| Compound | Case | Functional | Remark | ⁶⁷Zn C_Q [MHz] |
|---|---|---|---|---|
| a-InGaZnO₄ | Zn atom (bonded to 4 O at 1.87 to 2.14 Å), melt-quench model no. 3, without defects | r2SCAN with semicore states | such values missed their lab check; a learned potential made the glass | -25.5 |